Computed values

## Mg3Pd4Ti (space group P4/mmm, #123)
r2SCAN results
imaginary part of the interband dielectric function at 0.5 eV: 104
imaginary part of the interband dielectric function at 0.75 eV: 52
imaginary part of the interband dielectric function at 1 eV: 34
imaginary part of the interband dielectric function at 1.25 eV: 23
imaginary part of the interband dielectric function at 1.5 eV: 18
imaginary part of the interband dielectric function at 2 eV: 12

## CuZn3Ga (space group Cmcm)
r2SCAN results
energy width ΔE of the hyperbolic window: 0.00 eV
average imaginary part of the interband relative permittivity (800–2500 nm): 42

## RbMo6Se7 (space group R-3)
r2SCAN results
B0: 34 GPa

## MgMn4Pd15 (space group P4/mmm, #123)
r2SCAN results
net magnetization: 0.00 Bohr magnetons per atom

## As4MgRu6 (space group P-6m2, #187)
r2SCAN results
calculated Eg: 0.00 eV

## EuHPZn (space group P63mc, #186)
r2SCAN results
magnitude of CQ(Zn): 1.56 MHz
maximum zinc nuclear quadrupole resonance (NQR) frequency: 0.468 MHz
principal component of the electric field gradient at the phosphorus site: -4.46 ×10²¹ V/m²
EFG asymmetry parameter η at the P site: 0.00
principal component of the electric field gradient at the hydrogen site: 0.37 ×10²¹ V/m²
EFG asymmetry parameter η at the H site: 0.00

## C8HKN4O2 (space group P21/c, #14)
r2SCAN+rVV10 results
energy above the hull (EAH): 300 meV per atom
cohesion energy: 5.81 eV atom⁻¹
D_calc: 1.87 g/cc

## ZnCo(HPO3)2·5H2O (space group P-1)
r2SCAN+U results
stiffness coefficient c11: 42.3 GPa
stiffness coefficient c12: 17.3 GPa
stiffness coefficient c13: 15.6 GPa
stiffness coefficient c22: 41.6 GPa
stiffness coefficient c23: 21.2 GPa
stiffness coefficient c33: 66.4 GPa

## Cu3Mo2O9 (space group Pnma, #62)
HSE06 results
calculated Eg^dir: 3.47 eV

## CaGaPt2Sc (space group I-4m2, #119)
r2SCAN results
E_form: -1.07 eV atom⁻¹

## GaNi4Sc (space group F-43m, #216)
r2SCAN results
absorption cross section per unit volume of a small sphere in water from 400 to 700 nm: 17 μm²/μm³
absorption cross section per unit volume of a small sphere in water from 700 to 1350 nm: 3.8 μm²/μm³

## CrNi9Sn2 (space group P4/mmm)
r2SCAN results
shortest Cr–Ni bond length: 2.47 Å
Ni–Ni nearest-neighbor distance: 2.47 Å
shortest Ni–Sn bond length: 2.58 Å